ωB97M-V//ωB97X-D3(BJ) run on pre-reaction complex of the gas-phase protolysis WBr5 + N2H4 → W(NH2NH)Br4 + HBr, multiplicity = 2 (remark: not checked against measurements; strong spin-orbit coupling is left out) finished: enthalpy at 298 K relative to the separated reactants = -125.4 kJ/mol
PBEsol on r²SCAN geometries run on Nb (space group Im-3m), Cr migration by the interstitial mechanism (remark: the same calculation in r2SCAN missed its lab check) finished: energy of the highest saddle above the substitutional guest = 2.70 eV
harmonic transition-state theory on optB88-vdW//rev-vdW-DF2 run on the reaction O2* → 2 O* on Si/Ti-terminated C54-TiSi2(131) (axes a < b < c) (remark: the same calculation in rev-vdW-DF2 missed its lab check on barriers; it probably has a faster way to split; no saddle, as the path falls straight to the products) finished: log10 of the forward rate constant in s⁻¹ (200 °C) = 13.0, log10 of the forward rate constant in s⁻¹ (300 °C) = 13.1, log10 of the forward rate constant in s⁻¹ (400 °C) = 13.1, log10 of the backward rate constant in s⁻¹ (300 °C, per site at unit coverages) = -34.9, log10 of the reaction probability per collision from the gas (300 °C) = 0.0
LAK on r²SCAN geometries run on amorphous In-Ga-Zn oxide (In:Ga:Zn = 1:4:1), O atom (neighbours Ga at 1.83 Å (which has 4 O), Ga at 1.86 Å (3 O), Ga at 1.89 Å (4 O); 4.01 Å from the defect) at an O vacancy holding one H (charge 0; as H on metal; the missing O was bonded to 1 In, 1 Ga and 1 Zn; nearest metals Zn at 2.3 Å, Ga at 2.4 Å, In at 2.6 Å, Ga at 2.9 Å and Zn at 3.1 Å) (remark: a learned potential made the glass; this form is never the stable one in HSE06) finished: net s spin on the atom (in its PAW sphere) = 0.007 electrons, net p spin on the atom (in its PAW sphere) = 0.066 electrons